compound & symmetry & system & method & remark & result \\
\hline
InGaZnO$_4$ in a low-density amorphous state at 5.24 g/cm³ & - & O vacancy holding one H (charge 0; as H on metal; the missing O was bonded to 2 Ga and 1 Zn; nearest metals Ga at 1.8 Å, Ga at 1.8 Å, In at 3.0 Å, Zn at 3.1 Å and Zn at 4.0 Å) & r2SCAN meta-GGA & not checked against measurements; a learned potential made the glass; this form is never the stable one in HSE06 & rms width of the whole ESR spectrum from In, Ga and H hyperfine coupling 729.7 mT; standard deviation σ of the entire In, Ga and H hyperfine pattern in ESR after removing the nucleus with the largest contribution 9.3 mT; spin participation ratio (as a fraction of a cell of about 170 atoms) 0.020 \\
sinoite (Si$_2$N$_2$O) & - & $\mathrm{C_{N}}$–$\mathrm{C_{N}}$ pair, charge 0, spin 1, about C1 symmetry, nucleus: N with 3 Si at 1.72 to 1.73 Å, 2.83 Å from the atom with the most spin & DD-PBE0 on HSE06 geometries & - & ¹⁴N Fermi contact hyperfine constant 3.81 MHz; ¹⁴N anisotropic hyperfine constant b (A∥ = a + 2b) 0.78 MHz; ¹⁴N quadrupole coupling constant e²qQ/h -2.18 MHz; Voronoi atomic spin population ρ 0.029 electrons \\
tetragonal GeO$_2$ & - & $\mathrm{Ru_{Ge}}$ center, charge 0, spin 1, about D2h symmetry, nucleus: O with 2 Ge at 1.88 Å and 1 Ru at 1.95 Å, 1.95 Å from the atom with the most spin, mean of 2 alike & r2SCAN on HSE06 geometries & in a test radical the isotropic part was over 25% off the all-electron value & isotropic ¹⁷O hyperfine constant A$_{iso}$ -3.77 MHz; anisotropic part b of the ¹⁷O hyperfine interaction (A∥ = a$_{iso}$ + 2b) -5.03 MHz \\
m-HfO$_2$ & - & $\mathrm{W_{Hf}}$–$\mathrm{Sn_{Hf}}$ pair, charge -1, spin 1/2, about C1 symmetry, nucleus: Sn with 6 O at 2.06 to 2.39 Å, part of the defect, 3.43 Å from the atom with the most spin & PBEsol on HSE06 geometries & this charge is never the stable one; may be spin-contaminated; the isotropic part lacks core polarization & ¹¹⁹Sn isotropic hyperfine parameter 13356 MHz; ¹¹⁹Sn dipolar hyperfine coupling T (A∥ = a$_{iso}$ + 2T) 46.0 MHz \\
β-Si3N4(0001) with 6.0 OH and 6.0 NH per nm² & - & Cl atom (bonded to Si; accepting 2 H bonds from O) of intact adsorbed Si2Cl6, coverage 0.67 per nm² & HSE06 ΔSCF on r2SCAN+rVV10 geometries & its lab check passed, but had no case like this; the surface is metastable, as it has a lower form; partly dissociated, with a bond stretched by over 18%; a bond of the surface opens & Cl 2p3/2 BE (vs. E$_{vac}$ of the adsorbate-free surface, one-point calibration to experiment) 203.73 eV \\
(101) surface of α-cristobalite SiO$_2$ with 4.9 Q³ silanols/nm² & - & band of the Si-O stretch of O bonded to La and Si (mixed with the antisymmetric Si-O stretch of O bonded to La and two Si; one mode per cell) at the reacting site before the step La-O-H* + Hf(NMe2)4 → La-O-Hf(NMe2)3* + HNMe2 (earlier: LaCp3 binds at O-H and loses Cp as CpH, then H2O replaces the grafted group's Cp with OH, releasing CpH (twice)), computational cell 1.6 nm² in area & r2SCAN+rVV10 & such values missed their lab check in r2SCAN+rVV10; other bonds also changed, which the equation doesn't show & harmonic frequency 1024 cm-1; harmonic frequency ω of the deuterated analog (D for H) 1018 cm-1 \\
rhombohedral YOF & R$\bar{3}$m, no. 166 & $\mathrm{Se_{O}}$ center, best-case growth conditions for incorporation, μ_Se = 0 eV and μ_O = -2.71 eV with the elemental standard states as zero & r2SCAN with HSE06 band edges & not checked against measurements & ΔE$_f$(q = -4) with the Fermi energy at the VBM 28.37 eV; formation energy with the Fermi level at midgap 3.41 eV \\
insertion reaction Al(CH$_3$)$_3$ + SiHCl → Al(SiHClCH$_3$)(CH$_3$)$_2$ in the gas phase & - & - & collision theory for hard spheres 5 Å across & not checked against measurements; no saddle was found, and the real rate may be far lower; may be far slower at low pressure & upper bound on log10(k$_∞$/cm³ molecule⁻¹ s⁻¹) at 100 °C -9.4; upper bound on log10(k$_∞$/cm³ molecule⁻¹ s⁻¹) at 200 °C -9.4; upper bound on log10(k$_∞$/cm³ molecule⁻¹ s⁻¹) at 300 °C -9.3; upper bound on log10(k$_∞$/cm³ molecule⁻¹ s⁻¹) at 400 °C -9.3 \\
amorphous SiO2 on amorphous InGaZnO4 & - & O atom (bonded to 1 Ga at 1.89 Å, 1 Zn at 2.07 Å and 1 In at 2.07 Å; 2.8 Å from the defect's centre; 2.5 Å into the amorphous InGaZnO4 from the interface) at an O vacancy with added N (charge -1; at the interface) in a stack & PBEsol ΔSCF on HSE06 geometries & atoms' shifts narrowly missed their lab check; one small model of the interface; includes a wider rearrangement of the stack & ΔE$_B$(O 1s) referenced to the average line position inside the a-InGaZnO$_4$ layer without the defect -0.65 eV; initial-state part of ΔE$_B$(O 1s) w.r.t. the mean E$_B$ of interior sites in amorphous InGaZnO$_4$ with the defect absent -0.65 eV; final-state relaxation component of the oxygen 1s photoemission shift from the average line inside the amorphous InGaZnO$_4$ before the defect is introduced 0.00 eV \\
a shorted capacitor of polar (Pca21) HfO2 (001) between Ti-ended TiN(111) electrodes & - & 8 cation planes thick, rock-salt TiN strained to fit the film, abrupt single-domain model, polarization counted from cubic fluorite, with 1/2 O removed and 1/2 F added for each outermost cation at its top interface, at the bottom electrode & spin-polarized r2SCAN+rVV10 on geometries relaxed without spin & the same calculation in r2SCAN+rVV10 missed its lab check; includes any change in the interface's bonding & change in electron barrier height on polarisation reversal (pointing away from the electrode minus towards it) -0.21 eV \\
splitting of HCOOH* into co-products HCO* and OH* on the (100) face of rhodium & - & - & harmonic transition-state theory on rev-vdW-DF2 & this method missed its lab check on barriers & log10 of the rate constant of the forward reaction in s⁻¹ at 200 °C 8.7; log10 of the rate constant of the forward reaction in s⁻¹ at 300 °C 9.2; log10 of the rate constant of the forward reaction in s⁻¹ at 400 °C 9.5; log10 of the reverse rate constant in s⁻¹ at 300 °C, per site at unit coverages 3.7; reactive sticking coefficient at 300 °C (log10) -0.5 \\
antipolar orthorhombic Pbca ZrO$_2$ & - & lattice-matched to the polar phase's (101) plane under -1% biaxial strain, in its own preferred orientation by energy & DFT-LDA & not checked against measurements & shortest axis of the pseudocubic unit cell 4.966 angstrom; second-longest pseudocubic lattice parameter 5.020 angstrom; longest edge of the pseudocubic cell 5.204 angstrom \\
CH$_3$OH(a) → CH$_2$OH(a) + H(a) on the Mo(321) surface with a preadsorbed chlorine density of 7.2 atoms/nm² & - & slab area 1.11 × 10⁻¹⁴ cm² per cell & harmonic transition-state theory on rev-vdW-DF2 & this method missed its lab check on clean surfaces' barriers & log10 of the rate constant of the forward reaction in s⁻¹ at 200 °C 0.2; log10 of the rate constant of the forward reaction in s⁻¹ at 300 °C 2.4; log10 of the rate constant of the forward reaction in s⁻¹ at 400 °C 4.0; log10 of the reverse rate constant in s⁻¹ at 300 °C, per site at unit coverages 2.5; common logarithm of the reaction probability per surface collision from the gas phase at 300 °C, layer blocking not included -6.5 \\
TiAl & P4/mmm, no. 123 & L1₀ structure, shear on the (001) plane in the [100] direction, all other stress components relaxed & r2SCAN meta-GGA & run without spin, though a magnetic state lies lower at the highest stress & d(Ti–Al) of the most stretched bond at shear strain γ = 0% 2.842 angstrom; d(Ti–Al) of the most stretched bond at shear strain γ = 1.4% 2.862 angstrom; d(Ti–Al) of the most stretched bond at shear strain γ = 3.5% 2.895 angstrom; d(Ti–Al) of the most stretched bond at shear strain γ = 7% 2.956 angstrom; d(Ti–Al) of the most stretched bond at shear strain γ = 10.5% 3.025 angstrom; d(Ti–Al) of the most stretched bond at shear strain γ = 14% 3.102 angstrom \\
near-interfacial V_O in an amorphous Y$_2$O$_3$/SiO$_2$ bilayer, both layers amorphous & - & d = 3.7 Å from interface 1 into a-Y$_2$O$_3$, local coordination 3 × Y & HSE06 hybrid DFT & one site in one model; this method missed its lab check & (+1/0) charge transition level above the VBM of amorphous Y$_2$O$_3$ 3.95 eV; (+1/0) charge transition level below the CBM of amorphous Y$_2$O$_3$ 1.21 eV; (+1/0) charge transition level above the VBM of amorphous SiO$_2$ 5.51 eV; (+1/0) charge transition level below the CBM of amorphous SiO$_2$ 1.97 eV \\
a-InZnO (In:Zn = 1:5) & - & O atom (bonded to 2 In and 2 Zn; 2.32 Å from the defect) at interstitial H (charge -1; as a hydroxyl; nearest metals Zn at 2.3 Å, Zn at 2.3 Å, Zn at 2.6 Å, In at 2.6 Å and In at 2.6 Å) & HSE06 on r2SCAN geometries & such values missed their lab check; a learned potential made the glass; metals trap two of the electrons, and in HSE06 such forms are almost never as stable as charge +1 & electric quadrupole coupling constant C_Q of the O-17 nucleus 2.34 MHz \\
reaction of SnH$_3$(CH$_3$) with H$_2$ to form SnH$_4$ and CH$_4$ in the gas phase & - & - & transition-state theory with Eckart tunneling on PW6B95-D3(BJ)//ωB97X-D3(BJ) & the same calculation in ωB97M-V missed its lab check on rates & log10(k$_∞$/cm³ molecule⁻¹ s⁻¹) at 100 °C -48.9; log10(k$_∞$/cm³ molecule⁻¹ s⁻¹) at 200 °C -42.3; log10(k$_∞$/cm³ molecule⁻¹ s⁻¹) at 300 °C -37.2; log10(k$_∞$/cm³ molecule⁻¹ s⁻¹) at 400 °C -33.4 \\
hydroxylated α-Al$_2$O$_3$(0001) (15.3 bridging OH/nm²) & - & surface O atom (bonded to 2 Al, and to Ir of the adsorbate; accepting an H bond from O; 0.1 Å below the adsorbate-free surface's top heavy atom) beside the adsorbed product of the step O-H* + Ir(acac)3 → O-Ir(acac)2* + Hacac, at a coverage of 0.73/nm² & HSE06 ΔSCF on r2SCAN+rVV10 geometries & its lab check passed, but had no case like this; the product may have lower forms & O 1s core-level shift with respect to the substrate line -0.57 eV \\
unfunctionalized (0001) face of hexagonal La$_2$O$_3$ & - & surface O atom (bonded to H and 3 La; donating an H bond to Cl; 0.4 Å above the adsorbate-free surface's top heavy atom) beside reacted HCl (split into Cl (on La) and H (on O)), at a coverage of 0.83/nm² & HSE06 ΔSCF on r2SCAN+rVV10 geometries & its lab check passed, but had no case like this; other products may be lower; a little less sure, as it converged slowly & O 1s BE (vs. E$_{vac}$ of the adsorbate-free surface, one-point calibration to experiment) 535.70 eV \\
2H-phase WSe$_2$ (P63/mmc) with 6.25% substitution of Br for Se (dopant density 2.0×10²¹ cm⁻³) & - & ordered uncharged dopants in a bulk layered crystal, r2SCAN+rVV10-optimized lattice of the undoped material, spin-orbit effects ignored & TASK on r2SCAN+rVV10 geometries & the same calculation in HSE06 missed its lab check; the band is ill-defined at some k-points; the mass is rough, as the band is strongly mixed; the sampled k-points may miss some valleys & electron Drude effective mass 0.769 m_0; bare plasma energy 1.90 eV \\
H-covered 4H-SiC(11-20) & - & neutral S atom on C's site, 1.07 nm² cell & r2SCAN+rVV10 & includes a rearrangement of the surface & change in the cell's outward dipole (with S in the fourth atomic layer, from the slab with S in the fifth atomic layer) 0.01 e Å \\
amorphous 4:1:1 indium-gallium-zinc oxide & - & O atom (bonded to 3 In and 1 Ga; 2.88 Å from the defect) at interstitial H (charge -1; as H on metal; nearest metals Zn at 1.6 Å, In at 1.9 Å, Ga at 2.8 Å, In at 2.9 Å and Ga at 3.0 Å) & HSE06 on r2SCAN geometries & such values missed their lab check; a learned potential made the glass; usually not the lowest form at this charge; includes a lasting rearrangement of the glass & electric quadrupole coupling constant C_Q of the O-17 nucleus 3.70 MHz \\
zircon (ZrSiO$_4$) & - & $\mathrm{P_{Si}}$–$\mathrm{N_{O}}$ pair, charge -1, spin 1/2, about C1 symmetry, nucleus: N with 1 P at 1.56 Å and 2 Zr at 2.11 to 2.21 Å, part of the defect, 4.37 Å from the atom with the most spin & HSE06 hybrid DFT & this charge is never the stable one & ¹⁴N HFC principal value A$_{ii}$ (lowest in magnitude) 0.49 MHz; intermediate-magnitude principal value of the ¹⁴N hyperfine tensor 0.53 MHz; ¹⁴N hyperfine A-tensor eigenvalue with the largest absolute value 0.73 MHz; core contribution to A$_{iso}$(¹⁴N) 0.02 MHz \\
ordered Hf$_{0.5}$Zr$_{0.5}$O$_2$ & Pc, no. 7 & $\mathrm{Va_{O}}$–$\mathrm{Y_{Zr}}$ pair, polar orthorhombic phase, Hf and Zr in alternate (001) planes, charge 0, spin 1/2, on the O site with 1 Hf and 2 Zr at a mean 2.11 Å, about C1 symmetry, nucleus: Hf with 6 O at 2.03 to 2.20 Å, with the most spin & r2SCAN on HSE06 geometries & the isotropic part lacks core polarization & isotropic component of the ¹⁷⁷Hf hyperfine tensor 139 MHz; ¹⁷⁷Hf anisotropic hyperfine parameter b (A∥ = a + 2b) 9.81 MHz \\